{"compound": "Ru(0001)-(2×2) with 0.25 ML of O in hcp sites", "system": "surface Ru atom (bonded to 9 Ru, and to N of the adsorbate; 1.1 Å below the adsorbate-free surface's top heavy atom; one of 2 alike) beside intact adsorbed Mo(NMe2)4, θ = 0.99 nm⁻²", "method": "r²SCAN+rVV10", "remark": "partly dissociated, with a bond stretched by over 18%", "length of the shortest ruthenium–ruthenium bond [angstrom]": 2.64, "maximum bond distance r_max(Ru–Ru) [angstrom]": 2.74, "bond length between surface Ru and adsorbate N [angstrom]": 2.25}